DFT results

With ωB97X-D3(BJ), we obtain for gaseous V(NtBu)H3⁻ (doublet, anion of: (tert-butylimido)trihydridovanadium) a lowest spin population from Hirshfeld analysis for a terminal hydrogen attached to the vanadium centre of 0.00 and a highest Hirshfeld spin population on one terminal hydrogen atom bound to the central vanadium of 0.01.